TiNb2Al8 (space group #12) was studied in GGA-PBE, where its mean distance from Nb to its 12 nearest neighbours equals 2.856 Å and its mean distance from Ti to its 12 nearest neighbours equals 2.839 Å.